{"formula": "interstitial H near the SiO2/Si0.75Ge0.25(110) interface, with Si0.75Ge0.25 strained to match Si", "case": "0.4 Å into the amorphous SiO2 from interface 1, bonded to 1 Si at charge +1, bonded to 1 Si at charge -1", "xc": "hybrid DFT (HSE06)", "remark": "one site in one model; one charge is only metastable; this method missed its lab check; includes rebonding", "vertical trap level above EV of Si0.75Ge0.25, charge state 0 → +1 [eV]": -0.17, "Franck-Condon relaxation energy in charge state +1 after the vertical transition from 0 [eV]": 1.22, "configuration-coordinate difference ΔQ between the +1 and 0 charge states [amu^½ Å]": 10.4}
{"formula": "S on Si's site near the interface of pseudomorphic Si0.75Ge0.25 on Si(001)", "case": "2.1 Å into the Si0.75Ge0.25 from interface 1, at a site bonded to 4 Si", "xc": "hybrid DFT (HSE06)", "remark": "one site in one model; this method missed its lab check", "vertical trap level above EV of Si0.75Ge0.25, charge state +2 → +1 [eV]": 0.32, "Franck-Condon relaxation energy in charge state +1 after the vertical transition from +2 [eV]": 0.07, "vertical trap level above EV of Si0.75Ge0.25, charge state +1 → +2 [eV]": 0.02, "Franck-Condon relaxation energy in charge state +2 after the vertical transition from +1 [eV]": 0.23, "configuration-coordinate difference ΔQ between the +2 and +1 charge states [amu^½ Å]": 2.8}
{"formula": "V_Ge near the interface of HfO2-capped SiO2 on Si0.75Ge0.25(001) strained to Si", "case": "4.5 Å into the Si0.75Ge0.25 from interface 4, the lower (001) face of Si0.75Ge0.25 against SiO2, at a site bonded to 1 Ge + 3 Si", "xc": "hybrid DFT (HSE06)", "remark": "one site in one model; a nearby site is lower; a lower state of another sort isn't counted; not converged with the cell's size; this method missed its lab check; includes rebonding", "vertical trap level above EV of Si0.75Ge0.25, charge state -1 → -2 [eV]": 0.85, "Franck-Condon relaxation energy in charge state -2 after the vertical transition from -1 [eV]": 0.26, "vertical trap level above EV of Si0.75Ge0.25, charge state -2 → -1 [eV]": 0.32, "Franck-Condon relaxation energy in charge state -1 after the vertical transition from -2 [eV]": 0.27, "configuration-coordinate difference ΔQ between the -1 and -2 charge states [amu^½ Å]": 9.3}